First-principles data

HfI4 adsorbed on bare cubic TaN(100), distorted, coverage 0.65 per nm², intact / rev-vdW-DF2 (remark: distant slab atoms move, so it may depend on the cell's size; the thin slab distorts; the surface is metastable, as it has a lower form) / shortest bond from adsorbate Hf to surface N: 2.02 Å
Si0.5Ge0.5(100)-(2×1), with one Cl on each dimer atom, C atom (in C4H10AlO; bonded to H, O and 2 C) of reacted AlMe2(OiPr) (split into C4H10AlClO (with Cl from the slab, with no bond to the surface) and CH3 (on Ge)), coverage 0.82 per nm² / r2SCAN ΔSCF on r2SCAN+rVV10 geometries (remark: not checked against measurements; one random arrangement of the alloy; other products may be lower) / core-level C 1s binding-energy shift (relative to C bonded to H, O and 2 C in gaseous AlMe2(OiPr)): -0.68 eV / initial-state part of the C 1s shift (relative to C bonded to H, O and 2 C in gaseous AlMe2(OiPr)): 0.46 eV / final-state (screening) part of the C 1s shift (relative to C bonded to H, O and 2 C in gaseous AlMe2(OiPr)): -1.14 eV
solid Fe(C17H29)(C17H23) (C17H29 has SMILES CC(C)(C)c1cc(C(C)(C)C)[c-](C(C)(C)C)c1, C17H23 has SMILES CC(C)(C)c1c[c-](C(C)(C)C)c2ccccc12), molecular crystal, space group P21/c, Z = 4 in the primitive cell / rev-vdW-DF2 (remark: this method missed its lab check on differences between like compounds; this functional's sublimation energies depend on the pseudopotentials) / static sublimation energy (no vibrations): 148.3 kJ/mol / sublimation enthalpy at 298 K (estimated as the static energy minus 2RT): 143.3 kJ/mol / energy to separate the crystal into unrelaxed molecules: 151.2 kJ/mol / energy change of a free molecule on relaxing from its shape in the crystal: -3.0 kJ/mol
α-cristobalite SiO2(101) surface with 4.9 single silanol groups per nm², band of the antisymmetric W-F stretch of F bonded to W (the lower in wavenumber of 2 such; one mode per cell) at the reacting site after the step O-SiMe3* + WF6 → O-WF5* + SiMe3F (earlier: SiMe3(NMe2) binds at O-H and loses NMe2 as HNMe2), 1.6 nm² surface cell / rev-vdW-DF2 (remark: not checked against measurements; the product may have lower forms) / infrared intensity (per cell, field normal to the surface): 2.3 km/mol
Si(110) covered with hydrogen except at the reacting site, band of the Si-H stretch of SiH bonded to three Si (4 modes per cell) beside the reacting site before the step SiCl4(g) → SiCl3* + Cl* (at two bonded surface atoms (bare Si and bare Si)), 1.3 nm² surface cell / DFT (PBEsol) (remark: not checked against measurements; rough, from few k-points) / infrared intensity (per cell, summed over both in-plane directions): 260 km/mol
the gas-phase ligand exchange PtF6 + AlI3 → PtF5I + AlFI2 / CCSD(T)//ωB97X-D3(BJ) (remark: not checked against measurements; strong spin-orbit coupling is left out) / reaction enthalpy at 298 K: -247.8 kJ/mol
surface-hydroxylated m-ZrO2(001) (7.5 OH_br/nm²), N atom (in C6H18N3Zr; bonded to 2 C and Zr; one of 2 alike) of the adsorbed product of the step O-H* + Zr(NMe2)4 → O-Zr(NMe2)3* + HNMe2, surface coverage 0.93 nm⁻² / r2SCAN+rVV10 (remark: the product may have lower forms) / shortest bond length N-C: 1.44 Å / longest bond length N-C: 1.45 Å / bond length N-Zr: 2.09 Å / height above the adsorbate-free surface's top heavy atom: 2.6 Å
a-InGaZnO (In:Ga:Zn = 5:1:6), O atom (bonded to 2 In, 1 Ga and 1 Zn at 1.86 to 2.35 Å), defect-free, melt-quenched sample 5 / DFT (r2SCAN) (remark: such values missed their lab check; a learned potential made the glass) / quadrupole coupling C_Q of ¹⁷O: 2.74 MHz / field-gradient asymmetry η: 0.84